With HSE, we obtain for TiSi3C4 in R3m a theoretical band gap of 1.8 eV.